Calculated properties

| Crystal | Symmetry | Theory | Result |
|---|---|---|---|
| Al8Ir2Cr | Immm, No. 71 | r²SCAN | largest local spin moment inside an integration sphere 1.33 μB |
| PdRbF4 | C2/c, No. 15 | r²SCAN | largest local spin moment inside an integration sphere 0.52 μB; energy of the most stable non-altermagnetic spin configuration with respect to the most stable altermagnetic one -0.2 meV per magnetic atom |
| VIn2O5 | Cmcm, No. 63 | r²SCAN+U | largest local spin moment inside an integration sphere 0.79 μB |
| C12H6MnN2O4 | C2/c, No. 15 | r²SCAN+rVV10 | largest local spin moment inside an integration sphere 4.15 μB |